First-principles data

a-Si3N4 with 4.3 NH2/nm² and 4.3 NH/nm², etch step (*N)2(*NH)Si(NH2) + HF(g) + HF(g) → (*N)2(*NH)SiF + HF(g) + NH3(g) (HF replacing NH2, with a second HF as the proton's relay), Si site with initial Si-N bond lengths of 1.71, 1.71, 1.81 and 1.85 Å, cleavage of the 1.71 Å bond, 1.16 nm² surface cell by r2SCAN+rVV10 (remark: its edge-sharing tetrahedra may be unusually reactive; one patch of a glass that a learned potential made; one site of one small amorphous model; the surface is metastable, as it has a lower form) => length of the newly formed Si–F bond in the product 1.61 Å
fully CH3-capped Si(111) (1:1 ratio of CH3 to top-layer Si), etch step (*Si)3Si(CH3) + HF(g) + HF(g) → (*Si)3SiF + CH4(g) + HF(g) (HF replacing CH3, with a second HF as the proton's relay), 1.15 nm² supercell by r2SCAN+rVV10 => length of the newly formed Si–F bond in the product 1.64 Å
α-cristobalite SiO2(101) at 4.9 NH2/nm², etch step (*O)3Si(NH2) + HF(g) + H2O(g) → (*O)3SiF + H2O(g) + NH3(g) (HF replacing NH2, with H2O as the proton's relay), 1.63 nm² supercell by r2SCAN+rVV10 (remark: the surface is metastable, as it has a lower form) => length of the newly formed Si–F bond in the product 1.58 Å